hydroxylated β-Ga2O3(010), with 5.8 terminal OH and 5.8 bridging OH per nm², surface O atom (bonded to 2 Ga, and to Ga of the adsorbate; 1.7 Å below the adsorbate-free surface's top heavy atom) beside the adsorbed product of the step O-H* + GaEt3 → O-GaEt2* + C2H6, coverage 0.73 per nm²
functional: r2SCAN on r2SCAN+rVV10 geometries
remark: the product may have lower forms
Bader atomic charge q(O) in the electronic ground state: -1.28 e
Bader charge on core-ionised O, counting the hole's positive charge: -0.78 e

SiO2(10-10) (α-quartz) hydroxylated with 7.6 vicinal silanols per nm², surface O atom (bonded to H and Si, and to In of the adsorbate; donating an H bond to O; level with the adsorbate-free surface's top heavy atom) beside intact adsorbed InMe3, at a coverage of 0.76/nm²
functional: r2SCAN on r2SCAN+rVV10 geometries
Bader atomic charge q(O) in the electronic ground state: -1.51 e
Bader charge on core-ionised O, counting the hole's positive charge: -0.90 e

hydroxylated (-111) surface of monoclinic HfO2 with 2.3 terminal and 2.3 bridging OH groups per nm², surface O atom (bonded to 2 Hf, and to S of the adsorbate; 0.9 Å below the adsorbate-free surface's top heavy atom) beside adsorbed atomic S, at a coverage of 0.76/nm²
functional: r2SCAN on r2SCAN+rVV10 geometries
remark: a bond of the surface opens
Bader atomic charge q(O) in the electronic ground state: -1.20 e
Bader charge on core-ionised O, counting the hole's positive charge: -0.75 e

F/a-Al2O3 at 7.2 F atoms nm⁻², O atom (bonded to C, and to Al of the surface) of intact adsorbed CO2, at a coverage of 0.90/nm²
functional: r2SCAN on r2SCAN+rVV10 geometries
remark: one small patch, and a learned potential made the glass; the surface is metastable, as it has a lower form
Bader atomic charge q(O) in the electronic ground state: -1.20 e
Bader charge on core-ionised O, counting the hole's positive charge: -0.66 e
increase in the adsorbate's Bader electron population with the core hole (an overestimate of the charge transfer): 0.08

fluorinated ZnO(10-10) (wurtzite) with F at 11.9 per nm², surface O atom (bonded to 3 Zn; 2.7 Å below the adsorbate-free surface's top heavy atom) beside intact adsorbed pyridine, at a coverage of 0.75/nm²
functional: r2SCAN on r2SCAN+rVV10 geometries
remark: the surface is metastable, as it has a lower form; a bond of the surface opens
Bader atomic charge q(O) in the electronic ground state: -1.24 e
Bader charge on core-ionised O, counting the hole's positive charge: -0.77 e

ZrO2(-111) (monoclinic, hydroxylated, bridging OH at 4.5 nm⁻²), surface O atom (bonded to 3 Zr, and to Si of the adsorbate; 0.9 Å below the adsorbate-free surface's top heavy atom) beside intact adsorbed Si2H6, at a coverage of 0.75/nm²
functional: r2SCAN on r2SCAN+rVV10 geometries
remark: a bond of the surface opens
Bader atomic charge q(O) in the electronic ground state: -1.46 e
Bader charge on core-ionised O, counting the hole's positive charge: -0.90 e

tetragonal HfSiO4 (hafnium silicate) (No. 141), Ti_Hf–V_Hf complex, q = 0
functional: r²SCAN
Bader charge on a single O atom at 3.1 Å from the defect centre: -0.85 e
average net Bader charge of 2 oxygen atoms at a distance of 3.4 Å from the defect centre: -1.45 e
Bader charge on a single O atom at 3.7 Å from the defect centre: -1.45 e
Bader charge on a single Si atom at 3.8 Å from the defect centre: 3.18 e
Bader charge on a single O atom at 3.8 Å from the defect centre: -1.44 e
Bader charge on a single O atom at 4.0 Å from the defect centre: -1.43 e

hexagonal La2O3 (P-3m1), Ge on La's site next to Ge on La's site, charge 0
functional: r²SCAN
Bader charge on a single O atom at 0.9 Å from the defect centre: -1.35 e
Bader charge on a single O atom at 2.1 Å from the defect centre: -1.33 e
average net Bader charge of 2 oxygen atoms at a distance of 2.4 Å from the defect centre: -1.37 e
average net Bader charge of 2 oxygen atoms at a distance of 2.9 Å from the defect centre: -1.35 e
average net Bader charge of 2 lanthanum atoms at a distance of 3.3 Å from the defect centre: 2.10 e
average net Bader charge of 2 oxygen atoms at a distance of 3.6 Å from the defect centre: -1.40 e

ordered Hf0.5Zr0.5O2 (No. 7), Sc_Hf–Ta_Hf complex, polar orthorhombic phase, Hf and Zr in alternate (001) planes, charge 0, atom: O with 1 Ta at 2.00 Å, 2 Zr at 2.12 to 2.25 Å and 1 Sc at 2.42 Å, 2.0 Å from the defect
functional: r²SCAN
ground-state q_Bader(O): -1.28 e
O Bader charge variation ΔQ with respect to the perfect lattice: 0.06 e

cubic yttrium oxide, Hf_Y, charge -1, on the Y site with 6 O at 2.25 to 2.33 Å, atom: O with 3 Y at 2.19 to 2.27 Å and 1 Hf at 2.76 Å, 2.8 Å from the defect
functional: r²SCAN
ground-state q_Bader(O): -1.45 e
O Bader charge variation ΔQ with respect to the perfect lattice: 0.02 e